RPBE predicts that Ta diffusion along the Σ5 (310)[001] symmetric tilt grain boundary in bcc Mo (remark: the same calculation in r2SCAN missed its lab check; may depend on the cell's width) has a Ta interstitial/interstitialcy migration energy, [001] direction of 1.11 eV and a Ta interstitial/interstitialcy migration energy, [1$\bar{3}$0] direction of 1.96 eV.